Calculations on monoclinic Co2Cu3Ni6Ru4 [C2/m] (ε = -2.25% along [010], all other strain components zero) with HSE06 (remark: doubtful: the run may have ended in a false, metastable or unconverged electronic or spin state) yield a total magnetic moment per atom of 0.7 Bohr magnetons per atom. With PBEsol, we obtain for orthorhombic AlCo5PtW [Amm2] a total magnetic moment per atom of 0.4 Bohr magnetons per atom. Calculations on trirutile O6Ta2V (+2% (100) biaxial strain, out-of-plane dimension fixed) with r2SCANh (remark: not the ground state) yield a total magnetic moment per atom of 0.3 Bohr magnetons per atom. With r2SCAN, we obtain for tetragonal Co4NbSc3 [P4/mmm] a total magnetic moment per atom of 0.3 Bohr magnetons per atom.